Compound & Symmetry & System & Theory & Remark & Mean bond length d_Be–As from the defect Be to its 4 nearest As atoms (64-atom host supercell, 1×1×1 k-mesh) [Å] \\
\hline
zincblende GaAs & No. 216 & Be–vacancy complex (BeGa–VGa), q = -1, point group Cs & HSE06 at r2SCAN's lattice & the ground state's spin is unsure & 2.281 \\